Simulation summary

| crystal | symmetry | case | theory | remark | result |
|---|---|---|---|---|---|
| B2PTa5 | #69 | - | r²SCAN | - | cell length a 8.723 angstrom; unit-cell parameter b 8.723 angstrom; c-axis lattice parameter 11.47 angstrom |
| MgTe3Zn2 | #119 | Mg_Zn^{0} defect, 30-atom cell, from the pure elements | SevenNet-0 (machine-learned potential) | - | formation enthalpy -0.81 eV |
| BaCa2In2Mg2 | #166 | (11-20) slab, 7.6 Å film | r²SCAN | - | mean nearest-neighbour distance 3.158 angstrom; slab thickness d between the centres of the outermost atoms 6.000 angstrom; shortest interatomic distance 2.934 angstrom |
| AuZr | #123 | - | LDA+SOC | - | calculated band gap 0.00 eV |
| TiW4CN4 | Amm2 | - | BEEF-vdW | - | N(E) within ~0.4 eV of E_F 0.348 states/eV per atom |
| Pd4Zn5Zr | #123 | (110) slab, 4.3 Å film | HSE06 | - | calculated band gap 0.00 eV |
| Fe2Pd3Pt4 | #12 | (100) slab, 8.2 Å film | r²SCAN | - | work function φ 4.67 eV |
| PtSrZn | #62 | Pd_Pt defect, 1 in 8 | PBEsol | - | energy of substitution 0.42 eV |
| Mo3NbV | #63 | (110) slab, 8.5 Å film | r²SCAN | - | N(E) within ~0.2 eV of E_F 0.730 states/eV per atom |
| Al6As3P2Sb | #25 | V_Al^{0} defect (site 6 of 6), 24-atom cell | HSE06 | doubtful: the moment doesn't fit the electron count, so bands are partly filled on this k-mesh | calculated energy of the lowest unoccupied state relative to the highest occupied state 0.000 eV; net μ_spin per cell 0.750 Bohr magnetons; largest local spin magnetic moment μ_spin 0.098 Bohr magnetons |
| Mo2Zn | #164 | (10-10) slab, 19.1 Å film | PET-MAD-S 1.6 (machine-learned potential) | - | specific surface energy 3.13 J/m² |
| AlCuNiZn | #99 | V_Cu^{0} defect, 32-atom cell, from the pure elements | PET-OMAD-S (machine-learned potential) | - | formation enthalpy 0.57 eV |
| Sc2RuCo | P4/mmm | (110) surface, 4.4 Å film | PBEsol+SOC | - | N(E) within ~0.2 eV of E_F 1.132 states/eV per atom; largest local spin magnetic moment μ_spin 1.085 Bohr magnetons; highest atom-resolved orbital moment m_L in absolute value 0.078 Bohr magnetons |
| Ag2BGaO4 | #82 | Ni_Ag defect (site 2 of 2), 25% Ni | LDA | - | net μ_spin per cell 1.052 Bohr magnetons; largest local spin magnetic moment μ_spin 0.971 Bohr magnetons |
| RhPt3 | Pm-3m | (111) surface, 9.0 Å film | PBEsol | - | work function φ 5.70 eV |
| AgBrCl5Cs2Cu | #42 | - | SevenNet-l3i5 (machine-learned potential) | - | formation energy from the elements -1.14 eV per atom |
| BrClPb | #62 | (110) slab, 5.9 Å film | PBEsol | - | electron affinity (EA) 3.27 eV |
| FeRh3Sc4 | #139 | V_Fe^{0} defect, 32-atom cell | r²SCAN | - | N(E) within ~0.4 eV of E_F 0.393 states/eV per atom |
| Mn5Si3-type Si3Y5 | - | Rh_Si defect, 1 in 12 | PBEsol | - | N(E) within ~0.4 eV of E_F 0.722 states/eV per atom |
| zinc indium selenide | - | isolated sheet | PBEsol | doubtful | work function φ 6.29 eV |
| AgCu7 | I4/mmm | - | EAM (force field) | without LO-TO splitting | highest-frequency Γ mode without LO–TO splitting 250 cm^-1 |
| MoSSe | #51 | - | rev-vdW-DF2 | - | formation energy from the elements -0.86 eV per atom |
| O2Sb2Sr2Te3 | #12 | - | r²SCAN | - | formation energy from the elements -1.53 eV per atom |
| BaSn2O3 | C2/c | - | r²SCAN | - | cell volume per atom 20.9 Å³/atom |
| Al2Ru | #139 | As_Al defect, 1 in 18 | r2SCAN+rVV10 | doubtful: it includes the strain energy of another functional's geometry | energy of substitution 1.58 eV |
| BeTe2Zn | #26 | Zn_Te^{0} defect (site 1 of 2), 32-atom cell, from the pure elements | PBEsol | - | formation enthalpy 4.07 eV |
| Al2Ru3TaTi4 | #99 | (110) slab, 6.4 Å film | r²SCAN | - | calculated band gap 0.00 eV |
| barium indate | #12 | - | PBEsol | without LO-TO splitting | highest-frequency Γ mode without LO–TO splitting 567 cm^-1 |
| AlBaMgPd | #160 | (11-20) slab, 4.5 Å film | PBEsol | - | calculated band gap 0.00 eV |
| Ag2F8GaNi | #65 | - | PBEsol | - | calculated band gap 0.00 eV |
| Ru6SbTi5 | #71 | (001) slab, 19.6 Å film | HSE06 | - | N(E) within ~0.2 eV of E_F 0.365 states/eV per atom |
| AlPtSr2 | #160 | (11-20) slab, 8.7 Å film | HSE06 | doubtful: it includes the strain energy of another functional's geometry | specific surface energy 0.63 J/m² |